Computed values

monoclinic AgCuAu$_3$Sn$_3$ (Pm), Cd-on-Au substitution ($\mathrm{Cd_{Au}}$) (site 3 of 3), with 8.33% cadmium
functional: vdW-DF-cx
D(E) averaged from about 0.4 eV below to about 0.4 eV above E$_F$: 0.403 states/eV per atom

aluminium antimonide (AlSb), (110)-oriented surface, 13.2 Å slab
functional: SCAN
remark: doubtful: it includes the strain energy of another functional's geometry
surface energy σ: 0.69 J m-2

elemental silver (Ag), (110)-oriented surface, 7.2 Å slab
functional: rev-vdW-DF2
DOS at the Fermi level: 0.266 states/eV per atom

orthorhombic Ni$_2$AuSn(001) surface (Cmcm), 4.3 Å slab
functional: PET-OMat-S (machine-learned potential)
surface energy σ: 0.98 J m-2

trigonal In$_2$Ga$_6$Te$_3$Se$_5$ (P3m1)
functional: PBE+D3(BJ)
formation energy per atom: -0.43 eV/atom

orthorhombic WMo(010) surface (Cmmm), 9.0 Å slab
functional: r2SCAN
surface energy σ: 3.32 J m-2

trigonal Ni$_2$AuInBi (P3m1)
functional: SevenNet-0 (machine-learned potential)
Hill-averaged shear modulus G$_H$: 17.47 GPa
aggregate Young's modulus Y (VRH): 49.38 GPa
C11: 132.8 GPa
C12: 100.5 GPa
C13: 73.49 GPa
C33: 109.3 GPa

tetragonal AgFeAs(001) surface (P4/nmm), 6.1 Å slab
functional: PBE
remark: doubtful
surface energy σ: 0.67 J m-2

rutile-type zirconium oxide, Y-on-Zr substitution ($\mathrm{Y_{Zr}}$), 1-in-8 replacement
functional: PBEsol
substitutional energy: 2.40 eV

cubic cadmium(II) oxide (CdO) (Fm$\bar{3}$m), neutral interstitial Cu atom ($\mathrm{Cu_{i}}$), 32-atom simulation cell
functional: PBE
maximum change in position of a host atom: 0.387 Å

NaCl-type magnesium selenide, neutral interstitial O atom ($\mathrm{O_{i}}$), supercell size: 32 atoms, chemical potential limit: Se-rich
functional: r2SCAN
remark: doubtful: it includes the strain energy of another functional's geometry
formation enthalpy: -0.94 eV

WMo2Si6 (C222), (001) surface, 19.7 Å film
functional: PET-MAD-S 1.6 (machine-learned potential)
surface energy σ: 1.75 J m-2

ZrSSe, 2D form
functional: r2SCAN
lattice parameter along the a axis: 3.750 Å
cell parameter along the b axis: 6.493 Å
mean distance to the closest neighbouring atom: 2.611 Å
thickness d from the bottommost to the topmost atom: 3.204 Å
mean separation ⟨d⟩ between selenium and its 3 closest neighbors: 2.693 Å

rhombohedral HfTaC$_2$(11$\bar{2}$0) surface (R$\bar{3}$m), 7.9 Å slab
functional: SevenNet-0 (machine-learned potential)
surface energy σ: 2.95 J m-2

In3GaTe4, sheet
functional: r2SCAN
mean 2D Young's modulus: 48.15 N/m
E$_{mix}$ (reference: InTe and GaTe sheets of the same type): 12.82 meV atom⁻¹

orthorhombic SnGeO$_4$(010) surface (Cmmm), 13.1 Å slab
functional: PBEsol
E$_{vac}$ − E$_{CBM}$: 6.50 eV

CaWO4 (I41/a)
functional: HSE06@PBE
calculated energy gap: 5.96 eV

A-type scandium(III) oxide(0001) surface, 5.5 Å slab
functional: PW91
E$_{vac}$ − E$_{CBM}$: 3.15 eV

trigonal NbReSi (P31m), As-on-Si substitution ($\mathrm{As_{Si}}$) (6-fold site), 1-in-9 replacement
functional: PBEsol
remark: doubtful: it includes the strain energy of another functional's geometry
substitutional energy: 1.23 eV

rutile hafnium dioxide(001) surface, 19.4 Å slab
functional: PBE
calculated energy gap: 3.67 eV
observed: HfO2 (phase not stated): band gap 5.6 eV (approximate, gate dielectric)

Pb2SSe (R-3m), (11-20) surface, 8.6 Å film
functional: PBE
surface energy σ: 0.23 J m-2

AlB2-type magnesium diboride (P6/mmm)
functional: r²SCAN+rVV10
D(E) averaged from about 0.4 eV below to about 0.4 eV above E$_F$: 0.211 states/eV per atom

CuPt-ordered InAlP$_2$(11$\bar{2}$0) surface, 6.0 Å slab
functional: PBEsol
E$_{vac}$ − E$_{CBM}$: 4.94 eV

hexagonal CoAg(11$\bar{2}$0) surface (P$\bar{6}$m2), 6.7 Å slab
functional: PBE
calculated energy gap: 0.00 eV

SnSiC2 (P-4m2)
functional: r2SCAN
cell volume per atom: 13.0 A^3/atom

trigonal InGaAlAs$_3$ (P3m1)
functional: rSCAN
calculated smallest direct gap: 0.591 eV

ruthenium metal (Ru), (10$\bar{1}$0)-oriented surface, 14.0 Å slab
functional: PBE
remark: doubtful: it includes the strain energy of another functional's geometry
surface energy σ: 3.01 J m-2

HfTaNb2N4 (Pmm2)
functional: LDA
lattice parameter along the a axis: 2.967 Å
cell parameter along the b axis: 5.453 Å
c-axis length: 5.143 Å

niobium trialuminide (NbAl$_3$), (100)-cut slab, thickness ≈ 8 Å, Ni substituted for the outermost Al
functional: PBEsol
mean distance to the closest neighbouring atom: 2.475 Å
thickness d from the bottommost to the topmost atom: 5.500 Å
first-neighbor distance from a substitutional site to the film's host atoms: 2.435 Å

orthorhombic indium monobismuthide (InBi) (Immm)
functional: MACE-MPA-0 (machine-learned potential)
formation energy per atom: 0.02 eV/atom

gallium(III) antimonide (GaSb), neutral vacancy on the Sb sublattice ($\mathrm{V_{Sb}}$), supercell size: 32 atoms, chemical potential limit: Sb-rich
functional: PBEsol
formation enthalpy: 3.00 eV

orthorhombic TaMo(010) surface (Cmmm), 13.8 Å slab
functional: PBEsol
workfunction: 4.74 eV